Compound & Symmetry & Theory & Result \\
\hline
SnAg2BeS4 & #82 & PET-OMat-S (machine-learned potential) & arithmetic mean of the Voigt and Reuss shear moduli 20.93 GPa; Hill-averaged Young's modulus 56.24 GPa; elastic stiffness coefficient c$_{11}$ 82.27 GPa; elastic stiffness coefficient c$_{12}$ 52.97 GPa; elastic stiffness coefficient c$_{13}$ 49.76 GPa; elastic stiffness coefficient c$_{33}$ 72.32 GPa \\
rhombohedral NbV$_{2}$C$_{2}$ & #166 & DFT (r2SCAN) & formation enthalpy -0.62 eV per atom \\